DFT results

At the GGA-PBEsol level, alpha-ThSi2-type LaGe₂ shows a density of states within about 0.2 eV of the Fermi energy of 0.391 states/eV per atom.
According to r2SCAN meta-GGA, Ta₄FeCo (space group I422, no. 97) ([110]–[001] shear strain: +1.5%) has a density of states within about 0.2 eV of the Fermi energy of 0.943 states/eV per atom, an E_strained − E_unstrained of 0.708 meV/atom and a stress in shear of 0.999 GPa.
At the DFT-LDA level, WMoSiGe₃ (space group Amm2, no. 38) shows a density of states within about 0.2 eV of the Fermi energy of 0.206 states/eV per atom.
At the GGA-PBEsol level, Ta₃Mg (space group P4/mmm, no. 123) shows a density of states within about 0.2 eV of the Fermi energy of 0.754 states/eV per atom, a ⟨v_F⟩ of 3.997 10⁵ m/s, a VRH shear modulus G of 66.93 GPa, a Young's modulus E in the Hill approximation of 170.7 GPa, an elastic stiffness constant C11 of 229.5 GPa and an elastic stiffness constant C12 of 113.8 GPa.
At the GGA-PBEsol level, A15 V₃Pt (space group Pm3̄n, no. 223) (uniaxial strain ε = +0.75% along [110]) shows a density of states within about 0.2 eV of the Fermi energy of 1.425 states/eV per atom, an E_strained − E_unstrained of 0.613 meV/atom and a uniaxial stress σ (positive in tension) of 1.904 GPa.
According to HSE06 hybrid DFT, ScAuZnAl (space group F4̄3m, no. 216) has a density of states within about 0.2 eV of the Fermi energy of 0.239 states/eV per atom, a ⟨v_F⟩ of 10.09 10⁵ m/s, a VRH shear modulus G of 36.70 GPa, a Young's modulus E in the Hill approximation of 98.81 GPa, an elastic stiffness constant C11 of 131.2 GPa and an elastic stiffness constant C12 of 94.84 GPa.
According to r2SCAN meta-GGA, W₂IrNi (space group Pmm2, no. 25) has a density of states within about 0.2 eV of the Fermi energy of 0.617 states/eV per atom and a ⟨v_F⟩ of 4.429 10⁵ m/s.
At the HSE06+D3(BJ) level, TiPt₂S₂Se₄ (space group P3m1, no. 156) (-0.5% (0001) biaxial strain) shows a density of states within about 0.2 eV of the Fermi energy of 0.147 states/eV per atom, an E_strained − E_unstrained of 0.571 meV/atom and a mean in-plane stress (negative in compression) of -0.975 GPa.